Calculated properties

Within r²SCAN+rVV10, Rb3La3HfTe8 (R-3m) is found to have a Te 5s orbital occupancy per atom of 1.8, an occupied Te 5s band center relative to the valence band maximum of -9.86 eV, a Te 5p orbital occupancy per atom of 4.7 and an occupied Te 5p band center relative to the valence band maximum of -1.48 eV. LaAl₄Am₃O₁₂ (C2) was studied in r²SCAN, where its Am 6d orbital occupancy per atom equals 1.1, its occupied Am 6d band center relative to the valence band maximum equals -4.62 eV, its Am 5f orbital occupancy per atom equals 6.2, its occupied Am 5f band center relative to the valence band maximum equals -0.96 eV, its O 2p orbital occupancy per atom equals 5.0 and its occupied O 2p band center relative to the valence band maximum equals -4.11 eV. Within r²SCAN, Y₄PdTe (Pnma) is found to have an Y 4d orbital occupancy per atom of 2.1, a centroid of the occupied Y 4d PDOS (EF = 0) of -1.67 eV, a Pd 4d orbital occupancy per atom of 9.2, a centroid of the occupied Pd 4d PDOS (EF = 0) of -3.55 eV, a Te 5s orbital occupancy per atom of 1.6 and a centroid of the occupied Te 5s PDOS (EF = 0) of -12.54 eV. La3ZnAl3 (C2/m) was studied in r²SCAN, where its Al 3p orbital occupancy per atom equals 2.3 and its centroid of the occupied Al 3p PDOS (EF = 0) equals -1.60 eV. Within r²SCAN, SrNiGa₃ (Cmcm) is found to have a Ni 3d orbital occupancy per atom of 8.9, a centroid of the occupied Ni 3d PDOS (EF = 0) of -1.75 eV, a Ga 4s orbital occupancy per atom of 1.2, a centroid of the occupied Ga 4s PDOS (EF = 0) of -6.15 eV, a Ga 4p orbital occupancy per atom of 2.3 and a centroid of the occupied Ga 4p PDOS (EF = 0) of -2.85 eV. Within r²SCAN, LaMoN3 (Ama2) is found to have a La 5d orbital occupancy per atom of 1.3, an occupied La 5d band center relative to the valence band maximum of -2.72 eV, a La 4f orbital occupancy per atom of 0.2, an occupied La 4f band center relative to the valence band maximum of -1.47 eV, a Mo 4d orbital occupancy per atom of 3.8 and an occupied Mo 4d band center relative to the valence band maximum of -3.72 eV. LiCa₃Bi₂H (Pnma) was studied in r²SCAN+rVV10, where its Bi 6s orbital occupancy per atom equals 1.8, its occupied Bi 6s band center relative to the valence band maximum equals -10.04 eV, its Bi 6p orbital occupancy per atom equals 5.0, its occupied Bi 6p band center relative to the valence band maximum equals -1.42 eV, its H 1s orbital occupancy per atom equals 1.6 and its occupied H 1s band center relative to the valence band maximum equals -3.78 eV. GdYCr2O8 (I-4m2) was studied in r²SCAN+U, where its Gd 5d orbital occupancy per atom equals 1.1, its occupied Gd 5d band center relative to the valence band maximum equals -4.71 eV, its Gd 4f orbital occupancy per atom equals 7.0, its occupied Gd 4f band center relative to the valence band maximum equals -3.99 eV, its Y 4d orbital occupancy per atom equals 1.1 and its occupied Y 4d band center relative to the valence band maximum equals -4.75 eV. Mg₂SnN (P6₃/mmc) was studied in r²SCAN, where its Sn 5s orbital occupancy per atom equals 1.7, its centroid of the occupied Sn 5s PDOS (EF = 0) equals -6.73 eV, its Sn 5p orbital occupancy per atom equals 2.9, its centroid of the occupied Sn 5p PDOS (EF = 0) equals -2.64 eV, its N 2p orbital occupancy per atom equals 5.1 and its centroid of the occupied N 2p PDOS (EF = 0) equals -2.43 eV. HfZr2Rh (Cmcm) was studied in r²SCAN, where its Hf 5d orbital occupancy per atom equals 2.8, its centroid of the occupied Hf 5d PDOS (EF = 0) equals -1.76 eV, its Zr 4d orbital occupancy per atom equals 3.1, its centroid of the occupied Zr 4d PDOS (EF = 0) equals -1.64 eV, its Rh 4d orbital occupancy per atom equals 8.3 and its centroid of the occupied Rh 4d PDOS (EF = 0) equals -3.22 eV. Ca₃Mg₇Pd₄ (C2/m) was studied in r²SCAN, where its Pd 4d orbital occupancy per atom equals 9.7 and its centroid of the occupied Pd 4d PDOS (EF = 0) equals -3.13 eV. Within r²SCAN, La₂Au₂In (P4/mbm) is found to have a La 5d orbital occupancy per atom of 2.2, a centroid of the occupied La 5d PDOS (EF = 0) of -2.49 eV, a La 4f orbital occupancy per atom of 0.2, a centroid of the occupied La 4f PDOS (EF = 0) of -2.10 eV, an Au 5d orbital occupancy per atom of 9.5 and a centroid of the occupied Au 5d PDOS (EF = 0) of -5.06 eV. Sc₁₁Fe₄ (Fm-3m) was studied in r²SCAN, where its Sc 3d orbital occupancy per atom equals 1.9, its centroid of the occupied Sc 3d PDOS (EF = 0) equals -1.16 eV, its Fe 3d orbital occupancy per atom equals 6.8 and its centroid of the occupied Fe 3d PDOS (EF = 0) equals -1.95 eV. Bi₂MgO₅ (Cmcm) was studied in r²SCAN, where its Bi 6s orbital occupancy per atom equals 1.4, its centroid of the occupied Bi 6s PDOS (EF = 0) equals -9.18 eV, its Bi 6p orbital occupancy per atom equals 1.2, its centroid of the occupied Bi 6p PDOS (EF = 0) equals -5.01 eV, its O 2p orbital occupancy per atom equals 5.0 and its centroid of the occupied O 2p PDOS (EF = 0) equals -3.52 eV. Within r²SCAN, La8Ir3Au3N (R-3m) is found to have a La 5d orbital occupancy per atom of 2.0, a centroid of the occupied La 5d PDOS (EF = 0) of -2.57 eV, a La 4f orbital occupancy per atom of 0.2, a centroid of the occupied La 4f PDOS (EF = 0) of -2.32 eV, an Ir 5d orbital occupancy per atom of 8.0 and a centroid of the occupied Ir 5d PDOS (EF = 0) of -2.72 eV. Within r²SCAN, MgRuNbO₆ (P4₂nm) is found to have a Ru 4d orbital occupancy per atom of 5.5, an occupied Ru 4d band center relative to the valence band maximum of -4.23 eV, a Nb 4d orbital occupancy per atom of 2.5, an occupied Nb 4d band center relative to the valence band maximum of -4.28 eV, an O 2p orbital occupancy per atom of 4.9 and an occupied O 2p band center relative to the valence band maximum of -3.06 eV.